Calculated properties

When a Zn atom (bonded to 4 O; to 5 O without the defect; 2.12 Å from the defect) at an O vacancy (charge +2; the missing O was bonded to 2 In, 1 Ga and 1 Zn; nearest metals In at 2.0 Å, Zn at 2.1 Å, Ga at 2.3 Å, In at 2.8 Å and In at 2.8 Å) in amorphous InGaZnO4 (cooled at 3 K/ps) is calculated with r2SCAN (remark: such values missed their lab check; a learned potential made the glass; includes a lasting rearrangement of the glass; the sign means little, as η is near 1), the ⁶⁷Zn NMR quadrupolar coupling parameter C_Q is -24.6 MHz and the asymmetry parameter of the nuclear quadrupole interaction is 0.91.